Formula & Symmetry & System & Functional & Volume per atom [A^3/atom] \\
\hline
tetragonal ordered CdS0.2Se0.8 & #82 & - & DFT-r2SCAN & 28 \\
Ga2BAlN3P & Pm & - & BLYP & 12 \\
hexagonal Zr3Ti3Sn2P & #189 & - & DFT-r2SCAN & 19 \\
monoclinic In3YSb2Se6 & #8 & - & DFT-r2SCAN & 30 \\
orthorhombic Mg2CdTe3 & #36 & - & vdW-DF3-opt1 & 34 \\
tetragonal Au3ZnAl2 & #123 & - & DFT-HSE06 & 16 \\
trigonal AgInRuH6 & #149 & - & optB88-vdW & 10 \\
tetragonal BeZnSe2 & #115 & [001] axis strained uniaxially by +1% & DFT-r2SCAN & 20 \\